an O vacancy near the interface of orthorhombic Hf0.5Zr0.5O2(100) on amorphous SiO2, 5.7 Å into the orthorhombic Hf0.5Zr0.5O2 from interface 2, at a site bonded to 2 Hf + 1 Zr; HSE06 (remark: one site in one model; a metastable level; this method missed its lab check; includes rebonding); vertical level above valence band of orthorhombic Hf0.5Zr0.5O2 (charge 0 to -1) 5.80 eV; reorganization energy in the final charge state, q = 0 → -1 0.74 eV; vertical level above valence band of orthorhombic Hf0.5Zr0.5O2 (charge -1 to 0) 4.01 eV; reorganization energy in the final charge state, q = -1 → 0 1.05 eV; mass-weighted atomic displacement on charge capture or emission, ΔQ (0/-1) 4.8 amu^½ Å